crystal & space group & theory & density of states at the Fermi energy [per eV per atom] \\
\hline
orthorhombic Ba$_{12}$Zn$_5$In & Immm, orthorhombic & DFT (r2SCAN) & 0.92 \\
orthorhombic Ba$_4$Pd$_3$In & Pmm2, orthorhombic & DFT (r2SCAN) & 0.57 \\
monoclinic ZrCrZn$_{11}$ & C2/m, monoclinic & DFT (r2SCAN) & 0.26 \\
MgFeB4 & Pbam & DFT (r2SCAN) & 0.015 \\